DFT results

compound, system, theory, remark, "log10 of the probability of reaction per impinging gas molecule at 300 °C, provided the layer does not block it"
the reaction chd* → cyclo[CH2CHCHCHCHCH]* + H* on Ru(0001) precovered with 1.3 dmbd per nm², "1.59 nm² cell, chd: 1,3-cyclohexadiene, dmbd: 2,3-dimethylbutadiene", harmonic transition-state theory on rev-vdW-DF2, "this method missed its lab check on clean surfaces' barriers; any barrier to entering the layer is left out; may be too fast, as any rise to the separated fragments isn't counted", 0.0
HCOOH(a) → CHOH(a) + O(a) on Ir(111) precovered with 1.9 hexafluoroacetylacetonato ligands/nm², "1.61 nm² cell, hfac: hexafluoroacetylacetonate", harmonic transition-state theory on rev-vdW-DF2, this method missed its lab check on clean surfaces' barriers; any barrier to entering the layer is left out, -6.8
"loss of one H atom from adsorbed CH₃CH(CH₃)OH to the Rh(111) surface, leaving CH₃CH(CH₂)OH* and H*, at a CH₂CHCH₂ precoverage of 3.0 per nm²", lateral cell area: 1.01 nm², harmonic transition-state theory on r2SCAN+rVV10//rev-vdW-DF2, "the same calculation in rev-vdW-DF2 missed its lab check on clean surfaces' barriers; any barrier to entering the layer is left out; the slab's lower magnetic state isn't used; may be too fast, as any rise to the separated fragments isn't counted", -2.8
reaction Mo(PhMe)2* → Mo(PhMe)* + PhMe* on Mo(110) precovered with 9.1 O per nm², lateral cell area: 1.75 nm², harmonic transition-state theory on optB88-vdW//rev-vdW-DF2, "the same calculation in rev-vdW-DF2 missed its lab check on clean surfaces' barriers; the barrier may be too high, as the path starts above the reactants' lowest state; the path may rise further; any barrier to entering the layer is left out; only an estimate, as no saddle converged; may be too fast, as any rise to the separated fragments isn't counted", -5.7